Simulation summary

Calculations on BaAg2SiSe4 in I-42m, No. 121 ((001) in-plane biaxial strain of +1%) with HISS yield a lowest optical phonon frequency at Γ (imaginary shown as negative) of 22.45 cm⁻¹.
Calculations on ZrSe2Br2 in C2/m, No. 12 with r2SCAN+rVV10 (remark: doubtful: it includes the strain energy of another functional's geometry) yield an E_f of -1.42 eV per atom.
Calculations on Zr2MoPd in P4/mmm, No. 123 with DFT (PBEsol) yield a resistivity ρ at 300 K of 23.0 μΩ·cm.
With HSE06 hybrid DFT, we obtain for NiSn4 in I4/mmm, No. 139 ((001) in-plane biaxial strain of +1.2%) a computed band-gap energy of 0.00 eV.